Calculated properties

intermediate in the aqueous cleavage of the Si-F bond of Si(OH)3-F by OH⁻, no further explicit waters, etchant at 1 mol/L, associative path; at this point: adduct
functional: ωB97M-V/SMD//B3LYP-D4
Si(central)–F(leaving) Wiberg index: 0.44
IAO-derived charge of the silicon center: 1.91 e
q_IAO(leaving F): -0.68 e